Calculated properties

vdW-DF-cx run on TiSb3P (Pm) (remark: doubtful: it includes the strain energy of another functional's geometry) finished: formation energy referenced to the Cmmm phases of TiP4 and TiSb4 = 38.42 meV/atom